Calculated properties

When Ge2Bi2Te5 [R3m] (+0.5% biaxial strain in the (0001) plane) is calculated with rev-vdW-DF2, the volume is 32.0 Å³ per atom.
We ran LDA on HfZr [P-6m2, #187] and found that its volume is 21.2 Å³ per atom.